First-principles data

formula	space group	method	result
InRb₂CsI₄	P2/m, no. 10	r2SCAN+rVV10	hole mass (along a) 2.8 m_e; hole mass (along b) 4.0 m_e; hole mass (normal to the ab plane) 8.9 m_e
Ca2ZnSnF8	P2/m	DFT (r2SCAN)	gap slope with pressure -20.3 meV/GPa; computed gap slope with log volume 1.67 eV; computed least direct gap slope with log volume 0.48 eV; hydrostatic bulk modulus 82.3 GPa
Ga₂Zn₂Cu₇	Imm2, no. 44	DFT (r2SCAN)	states at the Fermi level per eV per atom of its element (Cu 3d) 0.088; states at the Fermi level per eV per atom of its element (Zn 3d) 0.008; states at the Fermi level per eV per atom of its element (Ga 4s) 0.078; states at the Fermi level per eV per atom of its element (Ga 4p) 0.45
CuAg₃F₈	C222, no. 21	DFT (r2SCAN)	net magnetic moment 0.00 μB/atom